Computed values

## L10 ZnNi, (001) top surface, current along [100], single crystal with fully diffuse surfaces
r²SCAN + a Boltzmann size-effect model results
remark: not checked against measurements; its bulk resistivity comes from a calculation that missed its lab check
295 K resistivity of a square nanowire, 5 nm × 5 nm cross-section: 43.7 μΩ·cm
295 K resistivity of a square nanowire, 10 nm × 10 nm cross-section: 24.4 μΩ·cm
295 K resistivity of a square nanowire, 20 nm × 20 nm cross-section: 14.5 μΩ·cm

## gaseous B(AsH3), name: (arsine)boron
PBE0-D3(BJ)//ωB97X-D3(BJ) results
remark: not checked against measurements
vertical ionisation energy (VIE): 7.04 eV
adiabatic ionisation potential (AIP): 6.93 eV
vertical EA: 0.52 eV
adiabatic electron affinity (anion is a weakly bound complex of fragments): 0.94 eV
vertical detachment energy (VDE) of the anion as a loosely bound fragment complex: 1.17 eV

## gaseous LaH3, name: lanthanum trihydride
B2GP-PLYP-D3(BJ)//ωB97X-D3(BJ) results
remark: not checked against measurements
vertical ionisation energy (VIE): 8.99 eV
ionization energy (adiabatic, cation rearranged): 6.43 eV
vertical EA: 0.72 eV
electron affinity (adiabatic): 0.81 eV
anion vertical electron detachment energy (VEDE): 0.88 eV

## bond scission in Mo(NH3)(PF3)* to give Mo(PF3)* and NH3* on a β-Mo2N(001) slab terminated by Mo and N atoms
harmonic transition-state theory on optB88-vdW//rev-vdW-DF2 results
remark: the same calculation in rev-vdW-DF2 missed its lab check on barriers
log10 of the forward rate constant in s⁻¹ at 200 °C: 8.5
log10 of the forward rate constant in s⁻¹ at 300 °C: 9.2
log10 of the forward rate constant in s⁻¹ at 400 °C: 9.7

## θ-alumina [C2/m], Cl_i diffusion, path: the lowest for long-range travel along one line, charge -1
HSE06 results
remark: not checked against measurements
diffusion energy barrier: 0.42 eV
activation volume for migration (positive when the barrier increases with pressure): 1.0 Å^3
slope of migration energy vs. tensile biaxial strain in the (001) plane: -184 meV/%
dE_m/dε (uniaxial stress ∥ [100], tensile ε > 0): -186 meV/%

## Co(CO)2(NO)(NH3) → Co(CO)2(NO) + NH3 (gas phase)
PBE0-D3(BJ)//ωB97X-D3(BJ) results
remark: not checked against measurements
energy required to break the bond at T = 0 K: 0.97 eV

## clean ruthenium (0001) surface, reaction Hf(NEtMe)4 → Hf(NEtMe)3* + NEtMe* (Hf(NEtMe)4 = tetrakis(ethylmethylamido)hafnium) at a full inhibitor layer of acetylacetone (enol) (bound by Hacac → C5H7O2* + ½ H2; 2.5 per nm²), 1.57 nm² cell, gas at 10 Pa
transition-state theory on r²SCAN+rVV10 results
remark: not checked against measurements; the inhibitors move aside, over an unknown barrier; with estimated vibrations
log10(ν / s⁻¹) of the reaction out of the adsorbed state at 250 °C: 9.7
decadic logarithm of the rate coefficient in s⁻¹ for reaction out of the adsorbed state at 250 °C: -5.9

## gaseous GeMe3(OCH2CF3)⁺, doublet, cation of: trimethyl(2,2,2-trifluoroethoxy)germane
ωB97X-D3(BJ) results
widest C–Ge–O angle: 117 °

## adsorbed CH3CH2CH on Sc–Si-terminated ScSi(010) (lattice constants ordered c < a < b)
optB88-vdW//rev-vdW-DF2 results
remark: the same calculation in rev-vdW-DF2 missed its lab check
formation energy w.r.t. CH4(g) + H2(g): 2.31 eV

## interstitial F at the Si-terminated CoSi2(111) ∥ Ta-terminated WC-prototype TaN(0001) coincidence interface, most stable interstitial site, one solute atom per 0.86 nm², matched at 7:12 surface cells, rotated by 10.9°, TaN strained by -2.2% and -2.2%
r²SCAN results
remark: not checked against measurements; an idealized interface, with no sites tried inside the TaN
segregation energy from the CoSi2 lattice interior, interstitial reference site (negative = stable segregation): -2.19 eV

## Os [P63/mmc], free-standing 0.55 nm diameter [10-10] nanowire, 8 atoms per repeat
PBEsol on rescaled r²SCAN geometries results
remark: not checked against measurements
energy per atom relative to the bulk crystal at 0 K: 2.622 eV per atom
excess energy normalized by the nominal surface area at 0 K: 4.13 J m⁻²

## bond scission of adsorbed Mo(PF3)3 that gives Mo(PF3)2* and PF3* on Si-terminated MoSi2(112) with the tetragonal crystal structure
harmonic transition-state theory on r²SCAN+rVV10//rev-vdW-DF2 results
remark: the same calculation in rev-vdW-DF2 missed its lab check on barriers
log10 of the forward rate constant in s⁻¹ at 200 °C: 2.5
log10 of the forward rate constant in s⁻¹ at 300 °C: 4.5
log10 of the forward rate constant in s⁻¹ at 400 °C: 6.0
300 °C reverse rate constant per site at unit coverages, log10(k/s⁻¹): 6.8